First-principles data

* Ta2MnS2Se4 (P3m1, trigonal): r2SCAN+rVV10 (remark: doubtful: the cells may be in different spin or electronic states, so their differences needn't come from the stated change) ρ 6.763 g/cm³, average nearest-neighbor distance 2.532 Å, a-axis length 3.434 Å, unit cell dimension c 19.15 Å, ⟨d⟩ from the Mn site to its 6 NNs 2.403 Å
* Ni7Au2 (P-31m): EAM (force field) softest optical mode frequency at q = 0 (negative if unstable) 69.77 cm^-1
* Sc3InAlN5 (R3m, rhombohedral), at p = 4 GPa: PBEsol computed smallest direct gap 1.554 eV
* A15 Nb3Sn (Pm-3n), +1% biaxial strain in the (001) plane: LAK DOS near E_F (about ±0.2 eV) 1.198 states/eV per atom
* LaAu2Cd2 (I4/mmm): r2SCAN DOS near E_F (about ±0.2 eV) 0.503 states/eV per atom
* PtPd5As (P4/mmm, tetragonal), (001) biaxial strain, ε = -0.75%: r2SCAN DOS near E_F (about ±0.2 eV) 0.593 states/eV per atom, strain energy per atom 1.286 meV/atom, average in-plane stress (σ_xx + σ_yy)/2 (tensile > 0) -1.674 GPa
* Zr2CoGe2 (C2/m, monoclinic), at p = 15 GPa: r2SCAN longest center-to-vertex distance in the Co coordination polyhedron 2.380 Å, (V − V_0)/V_0 -7.831 %
* Ti3Cu4 (I4/mmm, tetragonal), under uniaxial strain of -0.75% in the [110] direction: PET-OMat-S (machine-learned potential) strain energy per atom 0.532 meV/atom, uniaxial stress (tension positive) -1.557 GPa
* BaAg2SiSe4 (I-42m, tetragonal): PBEsol formation energy -0.75 eV/atom
* C15 TaCo2: PBEsol+SOC DOS near E_F (about ±0.2 eV) 1.449 states/eV per atom, maximum spin magnetic moment on a single atom 0.358 μ_B, magnitude of the largest atomic orbital magnetic moment 0.028 μ_B
* SnCl3Br (Pmn21, orthorhombic), at p = 0.5 GPa: r2SCAN directionally averaged hole effective mass (harmonic mean) 2.144 m_0
* W2RuPt (Pmmm, orthorhombic): LAK DOS near E_F (about ±0.2 eV) 0.470 states/eV per atom, average Fermi velocity 5.741 10⁵ m/s
* SnSi7C3Ge5 (R3m, rhombohedral): PBEsol (remark: without LO-TO splitting) highest phonon wavenumber at q = 0 (without LO–TO splitting) 727 cm^-1
* Pd2BiSbAs2 (P21, monoclinic): WC (remark: doubtful: it includes the strain energy of another functional's geometry) formation energy -0.30 eV/atom
* HfMoW2Si4 (Pmmm, orthorhombic): PBEsol DOS near E_F (about ±0.2 eV) 0.545 states/eV per atom
* Ta3Nb2W3 (Immm, orthorhombic): r2SCAN+SOC DOS near E_F (about ±0.2 eV) 0.875 states/eV per atom
* Ba2NbSnO6 (P4/mmm, tetragonal): SevenNet-l3i5 (machine-learned potential) formation energy -2.46 eV/atom
* Sr2ScNbO6 (P4/mbm, tetragonal): SevenNet-l3i5 (machine-learned potential) formation energy -3.03 eV/atom
* Sc3Pd4Zn2 (C2/m): PBEsol atomic volume 16.4 Å^3/atom
* MgNiGaO4 (Imma, orthorhombic): BEEF-vdW DOS near E_F (about ±0.4 eV) 0.192 states/eV per atom, DOS spin polarization near E_F 80.41 %, maximum spin magnetic moment on a single atom 0.769 μ_B
* Pb3NiO4 (R-3c, rhombohedral): r2SCAN ρ 9.579 g/cm³, average nearest-neighbor distance 2.174 Å, a-axis length 7.551 Å, unit cell dimension c 15.68 Å, ⟨d⟩ from the Pb site to its 7 NNs 2.675 Å
* Co3Pd2Pt3 (P3m1, trigonal): PBEsol ρ 15.00 g/cm³, average nearest-neighbor distance 2.601 Å, a-axis length 2.693 Å, unit cell dimension c 17.19 Å, ⟨d⟩ from the Pt site to its 12 NNs 2.682 Å
* CuTa2O6 (Cmmm, orthorhombic): HSE06 (remark: doubtful: it includes the strain energy of another functional's geometry) formation energy -2.41 eV/atom
* Sc2CrNi9 (P4/mmm, tetragonal), in the unit cell of Sc2CrPt9: r2SCAN total magnetic moment per atom 0.56 μB per atom